DFT results

DFT (PBEsol) run on InGa2N2As (space group P3m1, #156) finished: elastic modulus C33 = 215.0 GPa, elastic modulus C44 = 34.95 GPa, νH = 0.338, empirically estimated Vickers hardness = 5.986 GPa, speed of sound (longitudinal, polycrystalline) = 5.142 km/s, speed of sound (shear waves, polycrystal) = 2.545 km/s
DFT (PBEsol) run on Ti4CoZn3 (space group P4/mmm, #123) finished: elastic modulus C33 = 147.8 GPa, elastic modulus C44 = 28.21 GPa, νH = 0.394, speed of sound (longitudinal, polycrystalline) = 5.300 km/s, speed of sound (shear waves, polycrystal) = 2.214 km/s, elastic-constant Debye temperature TD = 307.1 K